Calculated properties

Within revPBE, 4H-carborundum (P63mc) (input structure: variant 2 in space group P63mc) is found to have a theoretical smallest direct gap of 3.348 eV. When SiC (3C, F-43m) is measured, the smallest direct gap is 6.0 eV (298 K).
Within GGA-PBEsol, Mg2SnSiN4 (I-4) ((001) in-plane biaxial strain of +3%, no out-of-plane cell relaxation) is found to have a theoretical band-gap energy of 1.76 eV.